DFT results

Compound; Symmetry; Functional; Magnetic moment per atom [μ_B/atom]
AsO4Pd; P2/m; r2SCAN; 0.0
C7Y; C2/m; r2SCAN+D4; 0.0
Ga24H2N27Zn3; R3m; r2SCAN; 0.0
C2TiV2Zn; P-6m2; r2SCAN; 0.0
Au2Cr3Ir2; P2/m; r2SCAN; 0.0
BeCd11HgO24Zn11; P1; B3LYP; 0.0
GeMgO6Y2; P21/c; HSE06; 0.0
InPt; P213; r2SCAN; 0.0
B3Na2Si; R-3m; r2SCAN; 0.0
Ba2O; P-3m1; r2SCAN+rVV10; 0.0
Li6Nb2O7; P-1; r2SCAN; 0.0
CaO4RaSi; Pnma; r2SCAN; 0.0
OSn16Te15; Im-3m; HSEsol; 0.0
Lu2Mg3O6; Cmc21; r2SCAN; 0.0
CaMg3Pt2Ga2; P3m1; r2SCAN; 0.0
AsSc2; I4/mmm; r2SCAN; 0.3